Computed values

[GGA-PBEsol] InZnVF6 (space group P312), FM state: formation energy = -2.36 eV per atom
[r²SCAN] Cu2NiSn (space group P4/mmm), uniaxially strained by -3% along [110]: DOS within ~0.2 eV of EF = 0.398 states/eV per atom, Fermi velocity averaged over the Fermi surface = 7.707 10⁵ m/s, applied uniaxial stress (σ > 0 for tension) = -6.590 GPa
[r²SCAN] La4Ni6Au2SiGe7 (space group I-42m), +1% biaxial strain in the (001) plane: relative change in the (001) interplanar spacing = -1.002 %
[GGA-PBEsol] Fe5Co6In (space group Immm), (001)-plane biaxial strain: -0.8%: unit cell dimension a = 3.984 Å, unit cell dimension b = 5.706 Å, c lattice constant = 12.13 Å, ρ_calc = 9.005 g cm⁻³, average nearest-neighbour interatomic distance = 2.401 Å, minimum first-shell distance around Fe = 2.383 Å
[GGA-PBEsol] CuCNTe (space group P63mc): elastic stiffness c13 = 24.80 GPa, elastic stiffness c33 = 157.1 GPa, elastic stiffness c44 = 7.57 GPa, median optical excitation energy = 4.447 eV, Poisson's ratio (Voigt–Reuss–Hill average) = 0.350, polycrystalline longitudinal sound velocity = 3.951 km/s
[r²SCAN] Ti2CuAl (space group Pmmm), (001)-plane biaxial strain: +3%: V/N = 15.6 A^3/atom
[HSE] Cs2CaMgAg2S4 (space group C222): ρ_calc = 3.707 g cm⁻³, average nearest-neighbour interatomic distance = 2.662 Å, unit cell dimension a = 6.722 Å, unit cell dimension b = 14.73 Å, c lattice constant = 6.099 Å, average distance from the Ca site to its 4 nearest neighbors = 2.714 Å
[HSEsol] SeOCl2 (space group P21/m): theoretical VBM–CBM gap = 3.96 eV
[WC] LiZrRhSi (space group F-43m): elastic stiffness c44 = 98.07 GPa, Poisson's ratio (Voigt–Reuss–Hill average) = 0.292, polycrystalline longitudinal sound velocity = 6.189 km/s, vt (polycrystal) = 3.354 km/s, Debye temperature from elastic wave velocities = 457.6 K
[r2SCANh] C28H14O6 (space group P21/c), under 8 GPa: theoretical VBM–CBM gap = 0.90 eV
[LDA] Cs3KRb2Te6 (space group Imm2) (remark: doubtful: it includes the strain energy of another functional's geometry): formation energy = -0.80 eV per atom
[GGA-PBEsol] ordered In0.2Ga0.8As (space group Cm): formation energy = -0.28 eV per atom
[TM] Ag5SbO4S (space group P4/nmm), at the lattice parameters of Ag5SbO4Se: DOS within ~0.4 eV of EF = 0.143 states/eV per atom
[AK13] BaSrScSbO6 (space group R3), at the lattice parameters of BaSrScBiO6 (remark: doubtful): directionally averaged hole effective mass (harmonic mean) = 1.704 m0
[r²SCAN] HfTaNb2Ni4Si8 (space group I4mm), spins alternating (101) planes (remark: doubtful: it includes the strain energy of another functional's geometry): total energy relative to the FM-initialised calculation = 30.60 meV per Ni atom
[WC] Hf5Ta (space group P-62m) (remark: doubtful: it includes the strain energy of another functional's geometry): formation energy = 0.09 eV per atom
[r²SCAN] Ga3Al2N2As3 (space group Cm): formation energy = -0.49 eV per atom
[SevenNet-0 (machine-learned potential)] Mg3SnSi2O8 (space group C2/m), (100)-plane biaxial strain: +1%: V/N = 12.7 A^3/atom
[SCAN+rVV10] YPtSiGe (space group Cm) (remark: doubtful: it includes the strain energy of another functional's geometry): total energy with respect to the C2/m-ordered phase = 4.116 meV per atom
[AM05] Sn5SiGe6 (space group P3m1): DOS within ~0.4 eV of EF = 0.090 states/eV per atom
[r²SCAN] GeSiC (space group Ima2), under 9 GPa: unit cell dimension a = 2.567 Å, unit cell dimension b = 5.081 Å, c lattice constant = 11.66 Å, ρ_calc = 4.922 g cm⁻³, average nearest-neighbour interatomic distance = 1.836 Å, minimum first-shell distance around Si = 1.893 Å
[GGA-PBEsol] NaScAsH (space group P63mc): conduction-band effective mass = 0.95 m0
[vdW-DF-cx] ordered Ge0.8Sn0.2O (space group I4): conduction-band effective mass = 0.82 m0
[rSCAN] Bi2O2S (space group Pnnm), +0.5% biaxial strain in the (100) plane: conduction-band effective mass = 0.22 m0